Simulation summary

Q: What does r2SCAN+rVV10 give for Zr$_{2}$AgAuZn$_{2}$ (space group P-6m2) (at 5 GPa)?
A: The density of states within about 0.2 eV of the Fermi level is 0.512 states/eV per atom.

Task: estimate the PBEsol result for gold (Au) (space group R-3m).
Answer: density of states within about 0.2 eV of the Fermi level 0.291 states/eV per atom, mean Fermi velocity 12.69 10⁵ m/s, shear modulus (Hill average) 27.78 GPa, Young's modulus (Hill average) 79.13 GPa, Poisson's ratio (Hill average) 0.424 and longitudinal speed of sound in a polycrystal 3.314 km/s
Experimentally, Au (Fm-3m) has a Young's modulus of 78.5 GPa (300 K), a Poisson's ratio of 0.44 (annealed) and a longitudinal speed of sound of 3240 m/s (293 K, hard-drawn). Experimentally, Au (fcc, Fm-3m) has a shear modulus of 27 GPa.

Q: What does HSE06 give for Cu$_{5}$In (space group C2/m) (+1.5% biaxial strain in the (001) plane)?
A: The density of states within about 0.2 eV of the Fermi level is 0.244 states/eV per atom, the energy relative to the unstrained cell is 3.586 meV/atom and the mean in-plane stress, positive in tension is 2.753 GPa.

Q: What does r2SCAN+SOC give for Cr$_{7}$Ge (space group Pm-3) (+1% biaxial strain in the (001) plane)?
A: The density of states within about 0.2 eV of the Fermi level is 0.771 states/eV per atom, the energy relative to the unstrained cell is 3.915 meV/atom and the mean in-plane stress, positive in tension is 5.298 GPa.

Task: estimate the HSE06 result for CoNiCuSn$_{2}$ (space group P3m1).
Answer: density of states within about 0.2 eV of the Fermi level 0.379 states/eV per atom, shear modulus (Hill average) 60.40 GPa, Young's modulus (Hill average) 157.7 GPa, elastic constant C11 227.1 GPa, elastic constant C12 114.4 GPa and elastic constant C13 73.65 GPa

Q: What does rVV10 give for ZrHfS$_{3}$Te (space group P3m1) (+0.5% biaxial strain in the (0001) plane)?
A: The density of states within about 0.2 eV of the Fermi level is 0.253 states/eV per atom, the energy relative to the unstrained cell is 0.326 meV/atom and the mean in-plane stress, positive in tension is 0.543 GPa.

Task: estimate the PBEsol result for CaZrCo$_{2}$ (space group P4/mmm) (on the lattice of CaZrIr2).
Answer: density of states within about 0.2 eV of the Fermi level 0.713 states/eV per atom, spin polarisation near the Fermi level -7.88 % and largest spin moment on one atom 0.467 μB

Task: estimate the mBEEF result for PdNiCuSn (space group I-4m2).
Answer: density of states within about 0.2 eV of the Fermi level 0.398 states/eV per atom and mean Fermi velocity 6.855 10⁵ m/s